DFT results

A loss peak (mostly the O-H stretch of OH bonded to Si) in the infrared difference spectrum (after less before, reacting groups only, field normal to the surface, 20 cm-1 line width) of the step O-H* + Si(nPr)Cl3 → O-SiCl3* + C3H8 on OH-terminated α-cristobalite SiO₂(101) with 4.9 single Si-OH groups per nm² (simulation cell of 1.6 nm²) was studied in r2SCAN+rVV10 (remark: not checked against measurements; the product may have lower forms), where its equivalent single-line IR intensity of the bleach (peak-height basis, per cell) equals 6.3 km/mol.

Within r2SCAN+rVV10, a loss peak (mostly the Si-H stretch of SiH bonded to three Si) in the infrared difference spectrum (after less before, reacting groups only, field normal to the surface, 20 cm-1 line width) of the step N-H* + HfCl4 → N-HfCl3* + HCl on 2×1-reconstructed (100) face of silicon with each row consisting of identically oriented NH₂–Si–Si–H dimers (simulation cell of 1.2 nm²) (remark: not checked against measurements; this method's intensities are noisy on Si and Ge, and weak ones by twofold or more; the product may have lower forms) is found to have an equivalent single-line IR intensity of the bleach (peak-height basis, per cell) of 66 km/mol.